Simulation summary

BaILuO6 (space group #149) was studied in GGA-PBEsol, where its calculated energy gap equals 2.18 eV.
magnesium germanium diphosphide (MgGeP2) (space group #122) was studied in LDA, where its calculated energy gap equals 1.26 eV. In experiments on MgGeP2 (sphalerite, F-43m), the band gap is 2.0 eV.
Cr3O8Sn (space group #3) was studied in GGA-PBEsol, where its calculated energy gap equals 0.00 eV.
Within HSE, Cd3HgS4 (space group #160) (at the lattice parameters of HgZn3S4) is found to have a calculated energy gap of 1.89 eV.
carbon bisulfide (CS2) (space group #136) (at 1 GPa) was studied in HSE06+D3, where its calculated energy gap equals 3.67 eV.
Within LDA, Ta3Mo4 (space group I4/mmm) is found to have a calculated energy gap of 0.00 eV.
Within rMS-RPBEl, CoPt7 (space group #139) (remark: not the ground state) is found to have a calculated energy gap of 0.00 eV.
Within r²SCAN+D3(BJ), CuO2Sn (space group #12) (-4.5% equibiaxial strain in (010)) is found to have a calculated energy gap of 0.42 eV.
Within DD-RSH-CAM, Mg2SeTe (space group #26) (Pm ordering, 67% unlike pairs) (remark: doubtful: a label or description may not fit the structure that was computed) is found to have a calculated energy gap of 3.55 eV.
Within r²SCAN+SOC, RuSiZr (space group #62) (uniaxial strain ε = +2.4% along [001]) is found to have a calculated energy gap of 0.00 eV. In the lab, unstrained RuSiZr (Fe2P type, P-62m) shows a band gap of 0 eV (a metal, no gap).
Within HSE, BaCs2Ge2Te4 (space group #12) (at the lattice parameters of Cs2BaSn2Te4) is found to have a calculated energy gap of 0.98 eV.
Within rev-vdW-DF2, In2Ga4Te5Se (space group Cm) (-3% biaxial strain in the (010) plane) is found to have a calculated energy gap of 0.39 eV.